formula; case; functional; Wiberg bond index between Fe and the ring N of the ligand; Wiberg bond order of the Fe–hydroxide bond; smallest Wiberg bond order among the Fe–OH2 bonds; Fe–H₂O Wiberg bond order (highest value)
[Fe(CH2N4)(OH)(H2O)4]²⁺ complex in water; "octahedral, sextet, ligand bound by 1 ring N, protonated at ring N; ligand, in any protonation state: tetrazolate"; ωB97M-V/SMD//B3LYP-D4 with no outer waters; 0.24; 0.72; 0.16; 0.22